DFT results

NaMn2VF8 (Cmmm); r2SCAN+U; hole mass along the a-axis: 35 m_0